First-principles data

| formula | symmetry | system | method | remark | result |
|---|---|---|---|---|---|
| monoclinic HfO2 | P21/c | Pd on Hf's site, charge -1, spin 1/2, about C1 symmetry, nucleus: O with 3 Hf at 2.14 to 2.29 Å and 1 Pd at 2.19 Å, 2.19 Å from the atom with the most spin | HSE06 | - | PAW-sphere p spin population of the atom 0.009 electrons |
| amorphous In-Ga-Zn-O (In:Ga:Zn = 10:1:1) | - | O atom (bonded to 3 In at 2.05 to 2.12 Å), undefected host, quenched structure no. 7 | r²SCAN with semicore states | such values missed their lab check; a learned potential made the glass | C_Q(¹⁷O) -5.04 MHz |
| iridium monosilicide | Pnma | Si-site Be ($\mathrm{Be_{Si}}$), element-rich limits at μ$_{i}$ = μ$_{i}$(pure element) or where a vacancy formation energy reaches zero, other compounds neglected | r2SCAN | not checked against measurements | heat of solution of bulk beryllium at the Ir-rich limit -0.24 eV; heat of solution of bulk beryllium at the Si-rich limit 1.22 eV |
| diffusion of the pair of substitutional Co and a vacancy on Si sites along the (131) twin boundary in C54 TiSi2 | - | a shortest, c longest | RPBE | not checked against measurements | barrier height for diffusive migration along [10-1] 1.63 eV; in-plane hopping barrier perpendicular to [10-1] 1.63 eV; minimum migration barrier over directions, relative to the bulk value 0.88 eV; migration barrier in the easiest direction minus the bulk's, plus the segregation energy -1.12 eV |
| bilayer of GaSe-type Ga2SSe (Se-Ga-Ga-S from the bottom) on PtSe2 sliding from AbC AccA to AbC BaaB stacking | - | stacking order: bottom → top, anions: uppercase, in-plane lattices: strained to match | r²SCAN+rVV10 | not checked against measurements | interlayer binding energy (in AbC BaaB stacking) 16.88 meV/Å²; sliding barrier per unit cell out of AbC BaaB stacking 17.51 meV per unit cell; sliding barrier per area (out of AbC BaaB stacking) 1.497 meV/Å²; activation energy for interlayer sliding from AbC AccA stacking 14.02 meV per unit cell |
| gaseous GeCl2(OiPr) | - | name: dichloro(isopropoxo)germanium | binary-encounter-Bethe (BEB) theory on G0W0 levels//ωB97X-D3(BJ) | this method missed its lab check | maximum total electron-impact ionization cross section 20.2 Å² |
| Si(OSiH$_{3}$)(OH)$_{2}$-OH + NH$_{4}$⁺/F⁻ (aqueous Si–O cleavage, SiO$_{2}$ cluster model) | - | associative mechanism, 3 additional explicit waters, preformed etchant complex at 1 mol/L | ωB97M-V/SMD//B3LYP-D4 | this method missed its lab check | ΔG‡ component at 25 °C from the electronic energy in vacuum -91.3 kJ/mol; continuum solvation contribution to ΔG‡ at 25 °C 79.9 kJ/mol; zero-point component ΔE$_{ZPE}$ of the Gibbs activation energy at 25 °C 7.9 kJ/mol; thermal enthalpy contribution to the Gibbs free energy of activation at 25 °C -1.2 kJ/mol; contribution of the entropy of activation to ΔG‡ at 25 °C (−TΔS‡) 57.3 kJ/mol |
| amorphous In-Ga-Zn-O (In:Ga:Zn = 2:1:2) | - | O atom (bonded to 2 In and 1 Ga; 2.74 Å from the defect) at an O vacancy with one H 3.5 Å away (charge -1; as H on metal; the missing O was bonded to 1 In, 1 Ga and 1 Zn; the metals nearest to the vacant site are Zn at 1.7 Å, In at 1.9 Å, In at 2.4 Å, Zn at 3.3 Å and In at 3.4 Å) | r2SCAN | such values missed their lab check; a learned potential made the glass; it may ionize in a larger cell; metals trap two of the electrons, and in HSE06 such forms are almost never as stable as charge +1 | C_Q(¹⁷O) 5.11 MHz; electric-field-gradient (EFG) asymmetry η 0.55 |
| gallium antimonide | - | H interstitial defect ($\mathrm{H_{i}}$), charge +1, atom: Ga with 1 H at 1.81 Å and 3 Sb at 2.62 Å, 1.8 Å from the defect | r2SCAN | - | Ga Bader charge q (ground state) 0.38 e; defect-induced change in the Bader charge on gallium 0.07 e |
| germanium | Fd-3m | ordered alloy with bismuth at a site fraction x = 1/16 on the germanium sublattice, Ge$_{15}$Bi (F-43m), uncharged cell, stretched in the [111] direction with all other strains free to relax | r2SCAN | the structure may change to another form before the highest stress | true stress at 12.5% elongation 9.64 GPa; true stress at 15% elongation 11.0 GPa; true stress at 17.5% elongation 11.2 GPa; true stress at 18.8% elongation 11.2 GPa; true stress at 20% elongation 10.2 GPa |
| bare Mo(110) surface | - | band of the umbrella of CH3 bonded to C (mixed with the antisymmetric deformation of CH3 bonded to C; the higher in wavenumber of 2 such; one mode per cell) at the reacting site after the step ZnEt2 → ZnEt* + Et*, 1.1 nm² supercell | PBEsol | such values missed their lab check in r2SCAN+rVV10; the product may have lower forms | vibrational frequency in the harmonic approximation 1560 cm-1 |
| amorphous In-Ga-Zn-O (In:Ga:Zn = 4:1:1) | - | O atom (bonded to 4 In at 2.05 to 2.53 Å), undefected host, quenched structure no. 7 | r²SCAN with semicore states | such values missed their lab check; a learned potential made the glass | C_Q(¹⁷O) -3.12 MHz |
| Ru | P63/mmc | adsorbed atomic I on the (0001) surface, unreconstructed, with the A step (close-packed, with a square microfacet), on the vicinal (01-19) surface with terraces 10.5 Å wide on average, between A and B steps in turn, one I per 8.1 Å of step, with I at the step, in an fcc hollow, bonded to 1 Ru of the step's edge and 2 Ru of the terrace | PBEsol | - | height h above the ideal (unrelaxed) step edge 2.10 Å; lateral distance from the unrelaxed step edge (positive towards the lower terrace) -1.42 Å; minimum I-Ru distance 2.68 Å |
| HfZrO4 | Pc | Si on Hf's site next to W on Hf's site, polar orthorhombic phase, Hf and Zr in alternate (001) planes, charge +2, atom: O with 1 W at 1.85 Å, 2 Zr at 2.10 to 2.20 Å and 1 O at 2.39 Å, 1.9 Å from the defect | HSE06 ΔSCF on r²SCAN geometries | such values missed their lab check | O 1s XPS chemical shift vs. the equivalent site in the defect-free crystal 0.60 eV; O 1s core-level shift with respect to the site-averaged pristine bulk value 0.85 eV |
| indium phosphide | F-43m | ordered alloy with arsenic at a site fraction x = 1/8 on the phosphorus sublattice, In$_{8}$P$_{7}$As (F-43m), uncharged cell, stretched in the [111] direction with all other strains free to relax | r2SCAN | - | volume change at 15% tensile strain 10.5 %; volume change at 16.4% tensile strain 11.8 %; volume change at 17.5% tensile strain 12.9 %; volume change at 18.8% tensile strain 14.3 %; volume change at 20% tensile strain 15.8 % |
| vacancy-compensated Li-doped Pca2₁ HfO$_{2}$, Li on 6.25% of cation sites and vacancies on 4.69% of O sites | - | fully relaxed, one Hf$_{30}$Li$_{2}$O$_{61}$ SQS, uniform switching through the tetragonal P4_2/nmc structure | LDA | not checked against measurements; the tetragonal structure is distorted | transition-state energy for polarization switching, relative to the initial polar state 22.6 meV per formula unit; end-point energy difference of the switching path (final minus initial) at fixed dopant arrangement 7.5 meV per formula unit; ferroelectric polarization P$_{s}$ along c, half of the total reversal 2P_s 41.8 μC/cm² |
| Fe | Im-3m | in shear on (110) along [001], other stresses relaxed | r2SCAN | functionals differ widely for this metal | true shear stress τ at γ = 1.4% 1.49 GPa; true shear stress τ at γ = 3.5% 3.51 GPa; true shear stress τ at γ = 7% 6.43 GPa; true shear stress τ at γ = 10.5% 9.46 GPa; true shear stress τ at γ = 14% 12.0 GPa; true shear stress τ at γ = 17.5% 13.8 GPa |
| amorphous In-Ga-Zn-O (In:Ga:Zn = 1:4:1) | - | O atom (bonded to 2 In and 2 Zn at 1.96 to 2.26 Å), undefected host, quenched structure no. 8 | r²SCAN with semicore states | such values missed their lab check; a learned potential made the glass; the sign means little, as η is near 1 | C_Q(¹⁷O) 1.93 MHz |
| pristine Rh(111) | - | ordered monolayer of the phosphonic acid C11H25O4P (R-PO(OH)2 → RPO3H* + ½ H2, R = 11-hydroxyundecyl), surface density 3.22 molecules per nm², 1 in each cell | r²SCAN+rVV10 on rev-vdW-DF2 geometries | this kind of calculation missed its lab check; such changes were mostly too negative | Φ$_{coated}$ − Φ$_{uncoated}$ -0.90 eV |
| otherwise clean Si(001)-2x1 strained in plane by +1.5% | - | reaction SiH2* → SiH* + H* (decomposition of an adsorbed fragment; the group's H moves to a surface Si atom that is two bonds from its site) bridging the two atoms of one dimer (Si and Si), surface cell area 2.44 nm² | transition-state theory on HSE06-D3(BJ)//r²SCAN+rVV10 | r2SCAN+rVV10 missed its lab check on barriers; the path was followed in a higher electronic state | log10 of the rate constant in s⁻¹ at 400 °C 4.3; log10 of the rate constant in s⁻¹ at 600 °C 6.3; log10 of the rate constant in s⁻¹ at 800 °C 7.6; log10 of the rate constant in s⁻¹ at 1000 °C 8.4 |
| amorphous In-Zn-O with In:Zn = 1:3 | - | O atom (bonded to 2 In and 1 Zn; 3.79 Å from the defect) at interstitial H (charge -1; as a hydroxyl; nearest metals Zn at 2.5 Å, Zn at 2.6 Å, Zn at 2.7 Å, Zn at 2.7 Å and In at 2.9 Å) | LAK on r²SCAN geometries | such values missed their lab check; a learned potential made the glass; it may ionize in a larger cell; metals trap two of the electrons, and in HSE06 such forms are almost never as stable as charge +1; includes a lasting rearrangement of the glass | C_Q(¹⁷O) 4.31 MHz |
| W/o-Hf$_{0.5}$Zr$_{0.5}$O$_{2}$/W stack in short circuit ((001)-oriented Pca2_1 film, (110)-oriented metal) | - | 8 cation monolayers, ordered alloy, bcc W epitaxially strained to the film, abrupt interfaces, single domain, cubic fluorite reference for P, modified top interface (outermost cations all Al, 1/2 O vacancies per outermost cation), P directed from the film into the top electrode | LDA on r²SCAN+rVV10 geometries | not checked against measurements | E$_{z}$ in the film (+z along the out-of-plane polarization) 0.6 MV/cm |
| β-gallium(III) oxide | - | Fe-H pair ($\mathrm{Fe_{Ga}}$–$\mathrm{H_{i}}$), Ga site surrounded by 6 O atoms averaging 2.00 Å away, m$_{tot}$(q = +2) = 4 μB, m$_{tot}$(q = +1) = 5 μB | DD-r²SCAN | the pair isn't bound at some charges | trap level E$_{t}$ − E$_{v}$ (+/2+) 0.55 eV; trap depth E$_{c}$ − E$_{t}$ (+/2+) 4.99 eV |
| ScAl | Pm-3m | free-standing wire, 1.36 nm across and running along [110],, 36 atoms/cell, cell formula Al$_{18}$Sc$_{18}$, 300 K, I ∥ wire axis | RPBE on rescaled r²SCAN geometries | not checked against measurements; functionals differ widely on its moments | ballistic conductance G$_{b}$ with E$_{F}$ shifted by -0.2 eV 3.31 G₀; ballistic conductance G$_{b}$ with E$_{F}$ shifted by -0.1 eV 3.42 G₀; ballistic conductance G$_{b}$ with E$_{F}$ shifted by +0.1 eV 3.96 G₀; ballistic conductance G$_{b}$ with E$_{F}$ shifted by +0.2 eV 4.19 G₀ |